DFT results

formula & symmetry & method & result \\
\hline
Mg2NiRhSb2 & Ibam & DFT (r2SCAN) & electronic density of states N(E$_{F}$) with SO coupling 0.56 per eV per atom \\
AgAu4In & C2/m & DFT (r2SCAN) & worst-axis ρ$_{0λ}$ 11.2 ×10⁻¹⁶ Ω m² \\
BaGeO3 & P-1 & DFT (r2SCAN) & single-crystal elastic constant C45 0.6 GPa; single-crystal elastic constant C46 -2.7 GPa; single-crystal elastic constant C56 1.7 GPa \\
SrCa2MgPd & P4/mmm & DFT (r2SCAN) & relative change in magnetic moment per unit volumetric strain, (dM/M)/(dV/V) -0.50; bulk modulus 29.1 GPa \\
Ba$_{2}$Pd$_{2}$Si & Fdd2 & DFT (r2SCAN) & color coordinate L* 75; a* value 5; CIE b* 8; C* (CIELAB color) 10 \\
Cs$_{8}$Fe$_{2}$O$_{7}$ & P2$_{1}$/c & r²SCAN+U & shear elastic modulus 12.4 GPa; E-modulus 32.8 GPa; Poisson's coefficient ν 0.33; density 5.09 g/cm3; bulk modulus 31.1 GPa; universal anisotropy index A^U 0.73 \\
C9H12BIO5 & P-1 & r²SCAN+rVV10 & average Bader volume of C 9.5 Å3; average Bader volume of H 5.5 Å3; average Bader volume of B 2.1 Å3; average Bader volume of O 14.9 Å3; average Bader volume of I 45.1 Å3 \\
Sc12Ni6Bi & Im-3 & DFT (r2SCAN) & mean net atomic charge of Sc from Bader analysis 1.25 e; mean net atomic charge of Ni from Bader analysis -2.01 e; mean net atomic charge of Bi from Bader analysis -2.13 e \\